Calculations on the ligand transfer O* + BBr3 → O-BBr2* + Br*, which hands Br to a top Zr atom (originally bonded to 6 O) on m-ZrO2(-111), clean surface (1.33 nm² surface cell) with r2SCAN+rVV10 (remark: the saddle covers only a later part of the step) yield a bromine-zirconium distance in the transition-state geometry, for the bond that forms of 4.21 Å, a boron-oxygen distance in the transition-state geometry, for the bond that forms of 1.33 Å, an interatomic B-Br distance in the activated complex (bond cleaved by the reaction) of 2.52 Å and a lower bound on the magnitude of the transition-state imaginary frequency of 97 1/cm.